Calculated properties

Within PBE+D3(BJ), a 2D sheet of alpha-OSn (1L) is found to have a cleaving energy of 0.54 J m⁻². A 2D sheet of rhombohedral C (space group R-3m) (3-layer slab) was studied in LDA, where its cleaving energy equals 0.18 J m⁻².